Simulation summary

1. Zn₅S₂Se₂Te (space group R3m, No. 160): AM05 harmonic mean of the directional hole effective masses 0.262 mₑ
2. lithium niobium bismuth oxide Li₂NbBiO₆ (space group R-3, No. 148): r2SCAN meta-GGA harmonic mean of the directional hole effective masses 1.956 mₑ